DFT results

Formula	Space group	Case	Theory	Remark	Fermi-contact hyperfine coupling a for silicon-29 [MHz]	²⁹Si anisotropic HFCC A_aniso (A∥ = A_iso + 2A_aniso) [MHz]
4H-SiC	P63mc	Al on Si's site next to B on C's site, 4H polytype, charge -1, spin 1/2, on the hexagonal site of Si and the quasi-cubic site of C, about Cs symmetry, nucleus: Si with 3 C at 1.89 to 1.91 Å and 1 B at 1.91 Å, 1.91 Å from the atom with the most spin, mean of 2 alike	PBEsol on HSE06 geometries	the isotropic part lacks core polarization	13.0	-2.08
diamond cubic silicon	Fd-3m, #227	germanium–selenium complex (Ge_Si–Se_Si), charge +1, spin 1/2, about C3v symmetry, nucleus: Si with 4 Si at 2.35 to 2.36 Å, 7.93 Å from the atom with the most spin, mean of 3 alike	r2SCAN on HSE06 geometries	probably depends on the cell's size; the isotropic part lacks core polarization	-9.96	-0.57